Calculated properties

r²SCAN+rVV10 gives a film of Fm-3m K2SiF6(110) on F-43m SiC(110) a work of separation of 0.388 J/m², a shortest distance across of 1.79 Å and an interface dipole of -1.88 eV. r²SCAN+rVV10 predicts that a film of Fm-3m Ag(111) on Pnma Ba3GeO(010) (remark: this method failed a lab check: work of separation) has a work of separation of 0.883 J/m².